Simulation summary

| crystal | symmetry | method | remark | result |
|---|---|---|---|---|
| TiIr3(100) grown on BiO2(100) | - | r2SCAN+rVV10 | - | shortest distance across 1.84 Å; interface dipole 1.61 eV |
| In0.1875Al0.6875Ga0.125As/In0.375Ga0.625As grown on InP(001) | - | HSE06 with spin–orbit coupling | - | electron barrier from the first layer into the second -0.776 eV; hole barrier from the first layer into the second -0.325 eV; calculated first layer's gap 1.70 eV; calculated second layer's gap 0.602 eV |
| cubic La2O3(110) grown on cubic GaN(110) | - | r2SCAN+rVV10 | - | work of separation 1.35 J/m²; shortest distance across 1.89 Å; interface dipole -2.50 eV |
| R-3m Bi(01-12) on P21/c La2SiO5(100) | - | r2SCAN+rVV10 with HSE06 band edges | this method failed a lab check: a barrier's change between two metals on one substrate | electron barrier 3.17 eV; hole barrier 3.07 eV |
| RbLaS2(0001) grown on HfS2(0001) | - | r2SCAN+rVV10 | - | work of separation 0.291 J/m²; shortest distance across 3.23 Å; interface dipole -2.97 eV |
| InAs0.6875Sb0.3125/In0.75Ga0.25As0.5625Sb0.4375 grown on GaSb(110) | - | HSE06 with spin–orbit coupling | a layer has next to no gap | electron barrier from the first layer into the second 0.151 eV; hole barrier from the first layer into the second 0.00469 eV; calculated first layer's gap 0.0413 eV; calculated second layer's gap 0.197 eV |
| Au(111) grown on TlAlF4(001) | - | r2SCAN+rVV10 | - | shortest distance across 2.98 Å; interface dipole 0.874 eV |
| ZrRu(100) on top of MgTe2(100) | - | r2SCAN+rVV10 with HSE06 band edges | this method failed a lab check: a barrier's change between two metals on one substrate | electron barrier 1.43 eV; hole barrier 0.312 eV |
| GaPO4(0001)/CdAs2(100) heterointerface, coincidence cell 2 | - | r2SCAN+rVV10 with HSE06 band edges | - | valence offset (film less substrate) -3.64 eV; conduction offset (film less substrate) 2.17 eV |
| cubic La(111) grown on Au(111) | - | r2SCAN+rVV10 | - | work of separation 2.97 J/m²; shortest distance across 2.93 Å; contact potential -1.90 eV |
| RbYS2(10-14)/InP(110) heterointerface | - | r2SCAN+rVV10 with HSE06 band edges | - | valence offset (film less substrate) -1.00 eV; conduction offset (film less substrate) 0.835 eV |
| cubic GaN(100)/Cu2CdGeTe4(001) heterointerface | - | r2SCAN+rVV10 with HSE06 band edges | - | valence offset (film less substrate) -2.43 eV; conduction offset (film less substrate) 0.0506 eV |
| TbMnSi2 | Cmcm | r²SCAN | - | density 6.66 g/cm³; energy above competing phases -8 meV/atom; states at Fermi level 0.27 per eV per atom |
| V5Si3(110) grown on hexagonal La(0001) | - | r2SCAN+rVV10 | - | work of separation 3.00 J/m²; shortest distance across 2.59 Å; contact potential 1.50 eV |
| SrSe(100)/GeAsSe(001) heterointerface | - | r2SCAN+rVV10 with HSE06 band edges | - | valence offset (film less substrate) 0.618 eV; conduction offset (film less substrate) 1.28 eV |
| Er(0001) on top of hexagonal MoS2(0001) | - | r2SCAN+rVV10 with HSE06 band edges | this method failed a lab check: a barrier's change between two metals on one substrate; 4f levels left out | electron barrier 0.556 eV; hole barrier 0.890 eV |